Relaxed structures from a DFT study of a recoiling B atom in BN; hexagonal BN structure, bonded to 3 N, 192-atom cell at 0 K, at r2SCAN+rVV10's lattice, 31° from pointing at a bonded neighbour, on a line that passes 0.1 Å from the B atom 2.5 Å ahead

They can include metastable forms, forms that only their symmetry keeps from distorting, and reference structures, such as a clean host or a free molecule. Many lattices were held, and may come from another functional. Learned potentials proposed many of the starting structures, and made any amorphous part.

A supercell after a recoil (96 B and 96 N atoms), relaxed in r2SCAN:
192
Lattice="0 0 12.9958 7.4954 8.6549 6.4979 -7.4954 8.6549 6.4979" pbc="T T T"
B 0.1 1.424 1.675
N 0.15 1.447 4.897
B -2.349 2.889 4.891
B 0.15 2.889 4.91
N -1.1 3.61 4.902
N 1.399 3.611 4.923
B -3.597 5.053 4.894
B -1.099 5.053 4.9
B 1.4 5.055 4.92
B 3.894 5.054 4.943
N -4.847 5.776 4.899
N -2.349 5.775 4.893
N 0.149 5.775 4.904
N 2.647 5.776 4.947
B 0.145 1.454 8.115
N -2.362 2.894 8.103
N 0.136 2.898 8.098
B -1.117 3.622 8.099
B 1.387 3.615 8.092
N 3.882 5.047 8.086
N -3.617 5.066 8.101
N -1.127 5.071 8.096
N 1.377 5.058 8.087
B -4.865 5.786 8.105
B -2.377 5.801 8.1
B 0.126 5.785 8.093
B 2.63 5.772 8.09
N -4.871 7.24 8.114
N 0.117 7.23 8.095
N 2.623 7.216 8.094
N 5.123 7.208 8.1
N -2.392 7.257 8.104
B -6.118 7.949 8.124
B 1.373 7.941 8.098
B 3.872 7.931 8.104
B 6.369 7.924 8.118
B -3.644 7.992 8.114
B -1.133 7.96 8.1
N -1.139 9.403 8.101
N 1.37 9.384 8.107
N 3.87 9.374 8.119
N 6.361 9.364 8.144
N -3.674 9.473 8.117
B -2.384 10.14 8.084
B 0.122 10.111 8.114
B 2.623 10.1 8.121
B 5.116 10.091 8.143
N -6.126 9.405 8.151
B -4.934 10.198 8.154
B 3.899 5.057 11.236
N 2.643 5.778 11.196
B 0.151 2.892 11.347
N 1.399 3.613 11.293
B 1.4 5.057 11.262
N 0.148 5.776 11.312
B 0.15 7.219 11.326
B 2.647 7.215 11.269
B 5.146 7.214 11.282
N 1.397 7.94 11.309
N 3.897 7.938 11.298
N 6.396 7.938 11.34
B 1.398 9.381 11.349
B 3.897 9.378 11.347
N 0.15 1.449 11.381
B -2.348 2.891 11.383
N -1.099 3.612 11.366
B -3.598 5.054 11.379
B -1.099 5.055 11.351
N -4.847 5.775 11.377
N -2.349 5.776 11.373
B -4.848 7.217 11.386
B -2.349 7.218 11.376
N -6.097 7.939 11.383
N -3.598 7.939 11.39
N -1.101 7.94 11.36
B -6.097 9.381 11.399
B -3.597 9.382 11.401
B -1.1 9.382 11.378
B 6.395 9.379 11.373
N -4.847 10.103 11.409
N -2.349 10.103 11.398
N 0.149 10.103 11.373
N 2.648 10.102 11.359
N 5.146 10.101 11.372
B -4.846 11.546 11.428
B -2.35 11.546 11.419
B 0.149 11.545 11.396
B 2.648 11.543 11.382
N -3.598 12.266 11.444
N -1.1 12.267 11.416
N 1.399 12.267 11.395
N 3.897 12.266 11.388
B -1.099 13.709 11.43
B 1.399 13.709 11.407
N -2.349 14.431 11.437
N 0.15 14.432 11.427
N 3.659 4.879 13.618
B 2.687 5.688 14.532
N 2.659 7.179 14.521
N -3.598 5.046 14.646
B -4.844 5.774 14.646
N -4.843 7.216 14.641
N -2.341 7.201 14.636
N 0.168 7.167 14.622
B -6.093 7.942 14.649
B -3.59 7.931 14.628
B -1.08 7.905 14.619
B 1.419 7.897 14.569
B 3.887 7.922 14.63
N -6.099 9.384 14.621
N -3.596 9.373 14.611
N -1.092 9.356 14.6
N 1.403 9.355 14.579
N 3.893 9.371 14.604
N 6.393 9.388 14.627
B -4.848 10.101 14.607
B -2.342 10.086 14.601
B 0.156 10.082 14.59
B 2.644 10.09 14.584
B 5.137 10.102 14.614
N -4.856 11.544 14.592
N -2.352 11.533 14.593
N 0.147 11.532 14.591
N 2.64 11.54 14.588
B -3.604 12.259 14.591
B -1.104 12.256 14.593
B 1.391 12.261 14.592
B 3.884 12.271 14.596
N -1.11 13.702 14.593
N 1.387 13.711 14.598
B -2.365 14.419 14.594
B 0.136 14.428 14.6
N 0.132 15.875 14.61
N -2.361 2.876 14.66
N 0.139 2.853 14.712
B 1.407 3.512 14.715
B -1.11 3.593 14.69
N 1.412 4.943 14.726
N -1.097 5.026 14.689
B 0.174 5.711 14.688
B -2.344 5.759 14.654
B 6.4 7.949 14.691
N 5.155 7.229 14.77
N 3.939 5.077 15.228
N -3.599 12.263 17.702
N -2.344 14.434 17.707
B -3.597 9.382 17.829
B -1.1 9.382 17.843
N -4.848 10.104 17.821
N -2.349 10.102 17.811
N 0.149 10.103 17.849
B -4.846 11.548 17.764
B -2.351 11.546 17.766
B 0.147 11.546 17.831
N -1.101 12.267 17.791
B -1.103 13.712 17.774
N 0.15 14.43 17.83
B -4.847 7.218 17.887
B -2.348 7.218 17.874
B 0.15 7.217 17.887
B 2.647 7.217 17.916
B 5.146 7.22 17.927
N -6.096 7.941 17.899
N -3.598 7.939 17.867
N -1.1 7.939 17.87
N 1.398 7.94 17.895
N 3.896 7.94 17.916
N 6.396 7.94 17.924
B -6.096 9.384 17.866
B 1.398 9.382 17.874
B 3.896 9.382 17.898
B 6.396 9.383 17.902
N 2.647 10.103 17.882
N 5.146 10.104 17.898
B 2.647 11.545 17.871
N 1.398 12.267 17.851
N 3.897 12.267 17.879
B 1.398 13.709 17.854
B 0.149 15.871 17.851
B -3.519 12.42 20.971
N 2.635 11.542 21.134
N -2.363 11.563 21.052
N 0.136 11.551 21.148
B 3.888 12.26 21.145
B -1.104 12.277 21.176
B 1.391 12.268 21.15
N 1.402 13.71 21.158
B 0.16 14.437 21.208
N 0.154 15.879 21.192
N -1.085 13.716 21.29
B -2.3 14.465 21.428
B 0.15 15.874 24.416

A supercell after a recoil (96 B and 96 N atoms), relaxed in r2SCAN:
192
Lattice="0 0 12.9958 7.4954 8.6549 6.4979 -7.4954 8.6549 6.4979" pbc="T T T"
N 0.459 0.625 1.835
B 1.088 1.869 1.88
B 0.176 2.884 4.95
N 1.426 3.602 4.947
B -3.572 5.047 4.929
B -1.073 5.047 4.937
B 1.424 5.042 4.913
B 3.919 5.041 4.877
N -4.822 5.764 4.896
N -2.323 5.768 4.929
N 0.176 5.766 4.917
N 2.672 5.763 4.886
N 0.177 1.442 4.959
B -2.32 2.887 4.955
N -1.073 3.607 4.956
B 0.078 1.457 8.141
N 0.057 2.908 8.137
B 1.305 3.614 8.12
N 3.785 5.014 8.075
N -1.213 5.108 8.149
N 1.298 5.06 8.125
B 0.05 5.801 8.134
B 2.553 5.766 8.097
N 5.019 7.133 8.078
N 0.057 7.243 8.132
N 2.566 7.21 8.112
B 6.265 7.785 8.123
B 1.329 7.945 8.13
B 3.828 7.914 8.125
B -1.195 7.976 8.145
N -1.125 9.411 8.142
B 0.149 10.114 8.144
N -2.434 2.933 8.161
B -1.191 3.653 8.153
N -3.717 5.136 8.161
B -4.978 5.87 8.158
B -2.47 5.859 8.16
N -2.497 7.32 8.162
N -5.042 7.366 8.198
B -6.41 7.95 8.208
B -3.772 8.094 8.19
N 1.399 9.384 8.152
N 3.949 9.355 8.195
N -3.694 9.568 8.192
B -2.351 10.15 8.152
B 2.684 10.085 8.185
N 6.473 9.18 8.257
B 5.269 10.05 8.268
B -4.679 10.669 8.258
N 0.167 1.399 11.239
N 2.696 5.794 11.235
N 1.499 3.646 11.332
B 1.447 5.117 11.266
B 3.943 5.056 11.26
N 0.182 5.771 11.323
B 0.178 7.217 11.35
B 2.687 7.236 11.313
N 1.429 7.937 11.349
B -2.322 2.877 11.381
N -1.085 3.597 11.409
B -3.569 5.042 11.397
B -1.074 5.026 11.372
N -4.817 5.767 11.417
N -2.318 5.763 11.379
B -4.819 7.209 11.423
B -2.321 7.205 11.392
B 5.182 7.218 11.372
N -6.068 7.931 11.434
N -3.569 7.928 11.415
N -1.072 7.931 11.385
N 3.934 7.943 11.368
N 6.427 7.934 11.419
B -6.072 9.374 11.437
B -3.572 9.371 11.413
B -1.073 9.373 11.397
B 1.427 9.38 11.392
B 3.929 9.384 11.415
B 6.426 9.378 11.439
N -4.821 10.092 11.424
N -2.323 10.092 11.401
N 0.176 10.095 11.4
N 2.676 10.098 11.42
N 5.177 10.1 11.447
B -4.824 11.535 11.421
B -2.325 11.534 11.391
B 0.175 11.537 11.399
B 2.675 11.54 11.431
N -3.574 12.254 11.392
N -1.076 12.254 11.383
N 1.424 12.257 11.412
B -1.077 13.695 11.362
B 1.423 13.699 11.386
N -2.327 14.413 11.354
N 0.173 14.414 11.352
N 3.924 12.261 11.45
B 0.156 2.82 11.603
N 1.074 3.198 12.723
B 1.054 3.871 13.958
N 1.367 5.2 14.321
B 2.627 5.801 14.522
N 3.844 4.996 14.581
B 0.116 5.845 14.606
N -4.884 7.202 14.634
N 5.1 7.204 14.624
B -6.14 7.932 14.625
B -3.644 7.927 14.632
B 6.345 7.937 14.63
N -6.165 9.377 14.619
N -3.666 9.367 14.612
N -1.161 9.389 14.646
N 6.329 9.39 14.639
B -4.921 10.088 14.614
B -2.423 10.085 14.614
B 0.094 10.104 14.644
N -4.943 11.53 14.619
N -2.442 11.515 14.59
N 0.082 11.538 14.614
B -3.695 12.236 14.589
B -1.191 12.217 14.584
B 1.333 12.268 14.628
N -1.214 13.637 14.555
N 1.318 13.707 14.618
B 0.035 14.331 14.572
B -2.46 14.36 14.558
N -0.011 15.726 14.577
N -3.597 5.029 14.714
N -1.105 5.067 14.694
B -4.855 5.757 14.669
B -2.363 5.771 14.689
N -2.387 7.216 14.656
N 2.622 7.24 14.657
N 0.108 7.266 14.701
B -1.15 7.957 14.676
B 1.368 7.963 14.671
B 3.863 7.955 14.657
N 1.354 9.401 14.664
N 3.849 9.4 14.666
B 2.6 10.123 14.663
B 5.085 10.133 14.657
N 2.585 11.567 14.653
B 3.81 12.325 14.658
N -2.283 2.849 14.832
B -1.05 3.609 14.831
N 0.275 3.056 14.868
B -6.081 9.361 17.748
N -4.813 10.089 17.729
B -4.749 11.516 17.718
N -3.539 12.261 17.726
B -4.821 7.205 17.843
B 5.169 7.2 17.838
N -6.069 7.919 17.787
N 6.416 7.913 17.795
B -3.566 9.367 17.803
B 6.421 9.356 17.788
N -2.316 10.093 17.831
B -2.295 11.533 17.8
N -1.058 12.259 17.846
N -2.312 14.427 17.827
B -2.322 7.209 17.895
B 0.177 7.208 17.906
B 2.673 7.206 17.884
N -3.571 7.928 17.852
N -1.072 7.93 17.901
N 1.425 7.929 17.904
N 3.921 7.924 17.869
B -1.068 9.37 17.878
B 1.428 9.371 17.904
B 3.926 9.369 17.882
N 0.179 10.093 17.894
N 2.675 10.091 17.904
N 5.171 10.086 17.861
B 0.187 11.535 17.884
B 2.678 11.533 17.898
N 1.431 12.258 17.901
N 3.922 12.256 17.884
B -1.062 13.702 17.857
B 1.431 13.7 17.906
N 0.182 14.423 17.898
B 0.18 15.866 17.917
N -2.316 11.58 21.131
N 0.167 11.552 21.137
B -3.625 12.178 21.145
B -1.077 12.287 21.125
N -1.115 13.719 21.121
B -2.392 14.403 21.109
B 0.134 14.433 21.133
N 0.109 15.873 21.124
N 2.678 11.528 21.2
B 3.939 12.232 21.249
B 1.421 12.258 21.162
N 1.39 13.701 21.157
B 0.173 15.856 24.308
